First-principles data

- Ti(HBr)(NH)Br(ads) on TiN(100) with N/Ti termination: rev-vdW-DF2 d(Ti_ads–N_surf), shortest 1.97 Å, nearest-neighbor distance from adsorbate Ti to surface Ti 2.79 Å, d(Br_ads–Ti_surf), shortest 2.84 Å, d(N_ads–Ti_surf), shortest 2.05 Å, longest Ti-Br bond length in the adsorbate 2.60 Å, Br–H bond distance in the adsorbate 1.54 Å